{"compound": "ZnAl₂Se₄ (zinc aluminum selenide)", "space_group": "Fd3̄m, cubic", "method": "r2SCAN+rVV10", "net magnetic moment [μB/atom]": 0.0}
{"compound": "Si: silicon with 1 As and 1 B added, and 3 Si removed, structure 5c384b", "method": "r2SCAN", "energy from the start [eV]": -0.52}
{"compound": "Pb2BiF7", "space_group": "I4", "system": "element: F, temperature: 800, vacancies: 0", "method": "PET-MAD corrected by r2SCAN, by classical dynamics", "remark": "from simulated cells that differ widely", "log10 of F's tracer diffusion coefficient (or its upper limit) at 800 K in the perfect crystal, in dynamics under a potential corrected by DFT [cm²/s]": -6.47, "log ionic conductivity of F (or its upper limit) at 800 K in the perfect crystal [log₁₀ of S/cm]": -1.19}
{"compound": "Sm2Mo2C3", "space_group": "C2/m", "method": "r2SCAN", "density [g/cm³]": 8.07, "energy above competing phases [meV/atom]": -45, "states at Fermi level [per eV per atom]": 0.23}